First-principles data

Crystal  Space group  Method  Remark  SHC for spin along the spin-current direction (r2SCAN) [ħ/e S/cm]  σSH (r2SCAN) [ħ/e S/cm]
PdTlPb  Fmmm  r2SCAN, intrinsic part, bands filled at 300 K  -  86  481
Ba4Bi3  I-43d  r2SCAN, intrinsic part, bands filled at 300 K  -  0  250
κ-Zr9Mo4B  -  r2SCAN, intrinsic part, bands filled at 300 K  -  121  -177
Y3SiTe2  Immm  r2SCAN, intrinsic part, bands filled at 300 K  -  13  -6
Sr7Bi3O2  I4/mmm  r2SCAN, intrinsic part, bands filled at 300 K  -  65  -40
La2O  P4/mmm  r2SCAN, intrinsic part, bands filled at 300 K  -  36  8
TaRu5  P-62m  r2SCAN, intrinsic part, bands filled at 300 K  -  289  289
Hf4C3O  Cmmm  r2SCAN, intrinsic part, bands filled at 300 K  -  126  -153
Th3Bi2As  P-3m1  r2SCAN, intrinsic part, bands filled at 300 K  -  191  -28
MgAg2Au3  Cmmm  r2SCAN, intrinsic part, bands filled at 300 K  -  99  206
Zr5AlPb3  P63/mcm  r2SCAN, intrinsic part, bands filled at 300 K  -  271  -205
Ta3Cr8Al  P3m1  r2SCAN, intrinsic part, bands filled at 300 K  -  78  -206
Bi3O3Se  R-3  r2SCAN, intrinsic part, bands filled at 300 K  -  292  68
Bi3OSe3  P63/m  r2SCAN, intrinsic part, bands filled at 300 K  -  238  198
BiIn4Te3  I4/mmm  r2SCAN, intrinsic part, bands filled at 300 K  -  36  -4
Bi4As3Se  Pm  r2SCAN, intrinsic part, bands filled at 300 K  -  143  286
HgPb2Bi2  I4/mmm  r2SCAN, intrinsic part, bands filled at 300 K  -  111  521
YHf2N3  P-3m1  r2SCAN, intrinsic part, bands filled at 300 K  -  104  34
Zr5Si3B  P63/mcm  r2SCAN, intrinsic part, bands filled at 300 K  -  99  -179
Mo2Be  I4/mcm  r2SCAN, intrinsic part, bands filled at 300 K  -  280  -832
Hf3BeN  Cmcm  r2SCAN, intrinsic part, bands filled at 300 K  -  152  -98
PtAg2  P-3m1  r2SCAN, intrinsic part, bands filled at 300 K  -  209  559
Pd3Te2  Cmcm  r2SCAN, intrinsic part, bands filled at 300 K  -  81  187
Hf4TiN4  I4/m  r2SCAN, intrinsic part, bands filled at 300 K  without its moments  187  -425